Relaxed structures from a DFT study of hexafluorobutadiene adsorbed on chlorinated rutile TiO2(110), with 2.6 terminal Cl and 2.6 bridging Cl per nm²

They can include metastable forms and reference structures, such as a clean host or a free molecule. Learned potentials proposed many of the starting structures, and made any amorphous part.

A slab (C4Cl6F6H12O75Ti36), relaxed in r2SCAN+rVV10 with the first 54 atoms held:
139
Lattice="10.9719 0 0 3.3121 10.4601 0 0 0 32" pbc="T T F"
H 0.694 0.504 5
H 3.074 2.247 5
H 5.455 3.991 5
H 7.835 5.734 5
H 10.216 7.477 5
H 12.597 9.221 5
H 6.2 1.511 5.433
O 2.484 1.582 5.391
O 4.865 3.325 5.391
H 8.581 3.255 5.433
H 10.962 4.998 5.433
O 7.245 5.068 5.391
H 2.371 6.741 5.433
O 9.626 6.812 5.391
H 4.751 8.485 5.433
O 12.007 8.555 5.391
H 7.132 10.228 5.433
O 3.415 10.299 5.391
O 6.676 0.872 6.001
O 9.057 2.615 6.001
O 11.438 4.358 6.001
O 2.846 6.102 6.001
O 5.227 7.845 6.001
O 7.608 9.588 6.001
Ti 0 0 7.27
Ti 5.486 0 7.27
O 9.032 0.152 7.27
O 4.321 1.591 7.27
Ti 2.381 1.743 7.27
Ti 7.867 1.743 7.27
O 11.413 1.895 7.27
O 6.701 3.335 7.27
Ti 4.761 3.487 7.27
Ti 10.247 3.487 7.27
O 2.821 3.639 7.27
O 9.082 5.078 7.27
Ti 1.656 5.23 7.27
Ti 7.142 5.23 7.27
O 5.202 5.382 7.27
O 11.463 6.821 7.27
Ti 4.037 6.973 7.27
Ti 9.523 6.973 7.27
O 7.583 7.125 7.27
O 2.871 8.565 7.27
Ti 6.417 8.717 7.27
Ti 11.903 8.717 7.27
O 9.963 8.869 7.27
O 5.252 10.308 7.27
O 6.676 0.872 8.538
O 9.057 2.615 8.538
O 11.438 4.358 8.538
O 2.846 6.102 8.538
O 5.227 7.845 8.538
O 7.608 9.588 8.538
O 0.03 0.001 9.276
O 2.41 1.74 9.305
O 4.763 3.455 9.291
O 7.164 5.218 9.272
O 9.55 6.972 9.284
O 11.914 8.707 9.281
Ti 5.91 4.311 10.44
Ti 13.113 9.578 10.384
O 8.629 0.71 10.532
Ti 1.287 0.921 10.508
O 10.999 2.452 10.539
Ti 9.071 2.623 10.549
O 7.139 2.751 10.544
O 2.418 4.203 10.539
O 9.505 4.489 10.54
O 4.802 5.948 10.524
Ti 2.859 6.095 10.549
Ti 8.364 6.122 10.478
O 11.895 6.246 10.533
O 7.18 7.688 10.529
O 3.299 7.992 10.532
O 9.566 9.437 10.543
Ti 7.611 9.59 10.528
O 5.688 9.732 10.542
Ti 6.698 0.849 10.569
O 4.765 1.009 10.569
Ti 11.465 4.344 10.591
Ti 5.235 7.835 10.645
Ti 10.68 7.785 10.608
Ti 3.6 2.617 10.723
O 2.387 1.724 11.849
O 4.802 3.501 11.829
O 7.167 5.215 11.763
O 9.529 6.96 11.807
O 11.925 8.719 11.814
O 3.307 10.445 11.802
O 11.467 4.357 12.5
O 2.854 6.098 12.493
O 5.225 7.849 12.541
O 7.612 9.57 12.506
O 6.716 0.869 12.576
O 9.073 2.584 12.567
Ti 7.163 5.225 13.532
Ti 11.887 8.717 13.627
Ti 3.327 10.448 13.59
Ti 7.891 1.751 13.683
O 11.423 1.868 13.84
O 6.753 3.344 13.829
O 9.081 5.067 13.816
O 5.262 5.4 13.772
Ti 3.943 6.896 13.79
O 7.574 7.084 13.808
Ti 6.478 8.741 13.81
O 9.984 8.852 13.84
O 5.229 10.28 13.829
O 9.044 0.136 13.864
O 4.359 1.605 13.858
O 2.864 3.607 13.857
Ti 10.408 3.572 13.853
O 11.459 6.843 13.856
O 2.864 8.572 13.853
Ti 8.694 10.396 13.882
Ti 2.393 1.732 14.03
Ti 4.792 3.513 14.008
Ti 1.696 5.231 13.957
Ti 9.53 6.947 14.035
O 11.478 4.369 15.033
O 2.875 6.102 15.014
O 7.588 9.562 14.997
Cl 9.096 2.67 15.648
Cl 6.675 0.792 15.658
Cl 5.26 7.797 15.665
F 11.878 8.63 15.92
F 14.276 10.451 15.948
Cl 2.393 1.666 16.243
Cl 4.935 3.735 16.22
Cl 9.382 6.903 16.253
C 12.908 8.702 16.847
C 13.531 9.966 17.001
F 12.456 6.497 17.433
C 13.153 7.583 17.533
C 10.155 0.288 18.081
F 10.785 1.413 18.213
F 3.138 7.491 18.41
F 12.774 10.437 19.141

A slab (C4Cl6F6H12O75Ti36), relaxed in r2SCAN+rVV10 with the first 54 atoms held:
139
Lattice="10.9719 0 0 3.3121 10.4601 0 0 0 32" pbc="T T F"
H 0.694 0.504 5
H 3.074 2.247 5
H 5.455 3.991 5
H 7.835 5.734 5
H 10.216 7.477 5
H 12.597 9.221 5
H 6.2 1.511 5.433
O 2.484 1.582 5.391
O 4.865 3.325 5.391
H 8.581 3.255 5.433
H 10.962 4.998 5.433
O 7.245 5.068 5.391
H 2.371 6.741 5.433
O 9.626 6.812 5.391
H 4.751 8.485 5.433
O 12.007 8.555 5.391
H 7.132 10.228 5.433
O 3.415 10.299 5.391
O 6.676 0.872 6.001
O 9.057 2.615 6.001
O 11.438 4.358 6.001
O 2.846 6.102 6.001
O 5.227 7.845 6.001
O 7.608 9.588 6.001
Ti 0 0 7.27
Ti 5.486 0 7.27
O 9.032 0.152 7.27
O 4.321 1.591 7.27
Ti 2.381 1.743 7.27
Ti 7.867 1.743 7.27
O 11.413 1.895 7.27
O 6.701 3.335 7.27
Ti 4.761 3.487 7.27
Ti 10.247 3.487 7.27
O 2.821 3.639 7.27
O 9.082 5.078 7.27
Ti 1.656 5.23 7.27
Ti 7.142 5.23 7.27
O 5.202 5.382 7.27
O 11.463 6.821 7.27
Ti 4.037 6.973 7.27
Ti 9.523 6.973 7.27
O 7.583 7.125 7.27
O 2.871 8.565 7.27
Ti 6.417 8.717 7.27
Ti 11.903 8.717 7.27
O 9.963 8.869 7.27
O 5.252 10.308 7.27
O 6.676 0.872 8.538
O 9.057 2.615 8.538
O 11.438 4.358 8.538
O 2.846 6.102 8.538
O 5.227 7.845 8.538
O 7.608 9.588 8.538
O 0.028 0 9.277
O 2.41 1.739 9.304
O 4.762 3.455 9.29
O 7.165 5.218 9.271
O 9.551 6.973 9.284
O 11.916 8.707 9.284
Ti 5.911 4.31 10.438
Ti 13.114 9.579 10.387
O 8.629 0.71 10.531
Ti 1.287 0.92 10.508
O 10.999 2.452 10.539
Ti 9.072 2.622 10.547
O 7.138 2.751 10.543
O 2.418 4.203 10.54
O 9.505 4.489 10.54
O 4.801 5.947 10.525
Ti 8.365 6.122 10.478
O 11.895 6.247 10.533
O 7.181 7.688 10.529
O 3.298 7.992 10.533
O 9.565 9.437 10.542
Ti 7.611 9.59 10.522
O 5.688 9.731 10.54
Ti 6.698 0.849 10.569
O 4.765 1.008 10.569
Ti 11.465 4.344 10.595
Ti 2.859 6.096 10.552
Ti 5.235 7.834 10.647
Ti 10.681 7.785 10.609
Ti 3.598 2.618 10.721
O 2.385 1.724 11.848
O 4.803 3.499 11.826
O 7.167 5.215 11.76
O 9.533 6.959 11.809
O 11.922 8.722 11.822
O 3.307 10.443 11.806
O 11.466 4.359 12.502
O 2.848 6.099 12.495
O 5.225 7.851 12.54
O 7.609 9.569 12.502
O 6.719 0.866 12.575
O 9.074 2.58 12.565
Ti 7.162 5.227 13.529
Ti 11.884 8.728 13.634
Ti 3.333 10.444 13.594
Ti 7.891 1.758 13.682
O 11.419 1.864 13.84
O 6.755 3.345 13.823
O 9.08 5.064 13.808
O 5.261 5.397 13.759
Ti 3.933 6.899 13.795
O 7.58 7.085 13.803
Ti 6.478 8.739 13.807
O 9.981 8.854 13.849
O 5.231 10.279 13.839
O 9.045 0.134 13.884
O 4.351 1.605 13.853
O 2.864 3.612 13.85
Ti 10.406 3.571 13.855
O 11.464 6.853 13.875
O 2.868 8.571 13.857
Ti 8.686 10.399 13.87
Ti 2.39 1.74 14.03
Ti 4.788 3.521 14.001
Ti 1.692 5.237 13.964
Ti 9.532 6.944 14.035
O 11.475 4.365 15.034
O 2.875 6.1 15.018
O 7.588 9.562 14.993
Cl 6.647 0.827 15.646
Cl 9.101 2.659 15.649
Cl 5.288 7.755 15.654
F 11.915 8.617 15.992
F 3.318 10.405 15.995
Cl 2.367 1.715 16.241
Cl 4.939 3.741 16.212
Cl 9.386 6.859 16.25
C 12.401 9.376 17.037
C 13.79 9.668 17.042
C 3.672 9.342 18.015
F 10.297 9.312 18.04
C 11.531 9.706 17.994
F 4.91 9.723 18.072
F 3.327 8.616 19.043
F 11.856 10.45 19.016

A slab (C4Cl6F6H12O75Ti36), relaxed in r2SCAN+rVV10 with the first 54 atoms held:
139
Lattice="10.9719 0 0 3.3121 10.4601 0 0 0 32" pbc="T T F"
H 0.694 0.504 5
H 3.074 2.247 5
H 5.455 3.991 5
H 7.835 5.734 5
H 10.216 7.477 5
H 12.597 9.221 5
H 6.2 1.511 5.433
O 2.484 1.582 5.391
O 4.865 3.325 5.391
H 8.581 3.255 5.433
H 10.962 4.998 5.433
O 7.245 5.068 5.391
H 2.371 6.741 5.433
O 9.626 6.812 5.391
H 4.751 8.485 5.433
O 12.007 8.555 5.391
H 7.132 10.228 5.433
O 3.415 10.299 5.391
O 6.676 0.872 6.001
O 9.057 2.615 6.001
O 11.438 4.358 6.001
O 2.846 6.102 6.001
O 5.227 7.845 6.001
O 7.608 9.588 6.001
Ti 0 0 7.27
Ti 5.486 0 7.27
O 9.032 0.152 7.27
O 4.321 1.591 7.27
Ti 2.381 1.743 7.27
Ti 7.867 1.743 7.27
O 11.413 1.895 7.27
O 6.701 3.335 7.27
Ti 4.761 3.487 7.27
Ti 10.247 3.487 7.27
O 2.821 3.639 7.27
O 9.082 5.078 7.27
Ti 1.656 5.23 7.27
Ti 7.142 5.23 7.27
O 5.202 5.382 7.27
O 11.463 6.821 7.27
Ti 4.037 6.973 7.27
Ti 9.523 6.973 7.27
O 7.583 7.125 7.27
O 2.871 8.565 7.27
Ti 6.417 8.717 7.27
Ti 11.903 8.717 7.27
O 9.963 8.869 7.27
O 5.252 10.308 7.27
O 6.676 0.872 8.538
O 9.057 2.615 8.538
O 11.438 4.358 8.538
O 2.846 6.102 8.538
O 5.227 7.845 8.538
O 7.608 9.588 8.538
O 0.027 0 9.27
O 2.414 1.744 9.3
O 4.761 3.456 9.294
O 7.164 5.22 9.275
O 9.549 6.971 9.29
O 11.907 8.703 9.283
Ti 5.908 4.307 10.445
Ti 13.111 9.572 10.371
O 8.629 0.709 10.531
Ti 1.292 0.928 10.493
O 10.998 2.453 10.538
O 7.138 2.751 10.543
O 2.417 4.204 10.545
O 9.504 4.489 10.543
O 4.801 5.947 10.526
Ti 8.353 6.124 10.478
O 11.893 6.248 10.534
O 7.181 7.687 10.533
O 3.296 7.993 10.527
O 9.567 9.437 10.545
Ti 7.611 9.597 10.53
O 5.687 9.733 10.537
Ti 6.703 0.848 10.571
O 4.766 1.011 10.569
Ti 9.072 2.625 10.553
Ti 11.461 4.349 10.595
Ti 2.862 6.093 10.557
Ti 5.233 7.836 10.646
Ti 10.675 7.782 10.613
Ti 3.601 2.621 10.73
O 2.382 1.722 11.844
O 4.802 3.5 11.834
O 7.167 5.208 11.768
O 9.533 6.961 11.818
O 11.929 8.718 11.828
O 14.274 10.445 11.778
O 11.46 4.365 12.503
O 2.851 6.109 12.495
O 5.222 7.846 12.534
O 7.615 9.579 12.5
O 6.721 0.873 12.58
O 9.067 2.586 12.571
Ti 7.161 5.225 13.538
Ti 3.326 10.456 13.546
Ti 11.901 8.718 13.635
Ti 7.889 1.755 13.696
O 11.407 1.865 13.824
O 6.749 3.344 13.849
O 9.079 5.075 13.83
O 5.262 5.396 13.788
Ti 3.943 6.906 13.813
O 7.57 7.088 13.786
Ti 6.476 8.739 13.801
O 9.997 8.865 13.848
O 5.217 10.279 13.816
O 9.06 0.133 13.901
O 4.34 1.603 13.875
O 2.853 3.6 13.862
Ti 10.395 3.585 13.866
O 11.467 6.857 13.897
O 2.877 8.585 13.867
Ti 8.688 10.408 13.884
Ti 2.373 1.728 14.041
Ti 4.783 3.516 14.03
Ti 1.698 5.231 13.951
Ti 9.527 6.971 14.022
O 11.48 4.372 15.038
O 2.883 6.083 15.011
O 7.587 9.56 14.99
Cl 6.673 0.801 15.649
Cl 5.265 7.819 15.645
Cl 9.117 2.653 15.655
Cl 2.25 1.608 16.248
Cl 4.884 3.701 16.235
Cl 9.316 6.965 16.233
F 12.254 8.571 16.283
C 12.148 7.932 17.505
C 12.932 6.755 17.718
F 3.303 6.892 17.696
F 11.176 5.244 18.041
C 12.446 5.537 17.974
F 10.545 9.501 18.14
F 2.231 4.506 18.227
C 11.312 8.476 18.386
F 11.14 8.012 19.596
